Simulation summary

1. orthorhombic CNRu2W2 (Imm2, #44), on the lattice of Ti2Ru2CN: r2SCAN mean distance to the nearest neighbour 2.061 Å, mean distance from the W site to its 3 nearest neighbours 2.100 Å